When the point defect V_Ti⁰ in CsCl-type TiRu (Ru-rich limit, 32-atom supercell) is calculated with MACE-MPA-0 (machine-learned potential), the defect formation energy is 1.97 eV.